{"compound": "InGaZnO4 (amorphous, low density, 5.53 g/cm³)", "system": "In atom (bonded to 6 O at 2.11 to 2.32 Å), defect-free, melt-quenched sample 1", "method": "DFT-r2SCAN", "remark": "such values missed their lab check, which had only other elements; a learned potential made the glass", "¹¹⁵In quadrupole coupling C_Q (eQV_zz/h) [MHz]": -158, "quadrupole asymmetry parameter η": 0.35}